First-principles data

- D022 titanium trialuminide: PBEsol mean atomic volume 15.6 Å³ per atom
- PtPd5 (space group P-6m2, #187): PBEsol elastic stiffness coefficient c33 314.9 GPa, elastic stiffness coefficient c44 33.80 GPa, polarization-averaged intraband plasma energy 6.137 eV, in-plane Drude plasma frequency 6.433 eV, ħω_p,c 5.499 eV, ρ_0λ averaged over transport directions 4.484 10⁻¹⁶ Ω m²